DFT results

Task: estimate the rev-vdW-DF2 result for a parallel bilayer of Sb2Te3 in AbCaB AbCaB stacking (sites lettered from the bottom, anions in capitals) (remark: not checked against measurements; sensitive to the choice of valence shells).
Answer: energy relative to AbCaB CaBcA stacking 49.84 meV per unit cell and interlayer spacing between the facing atomic planes 3.059 Å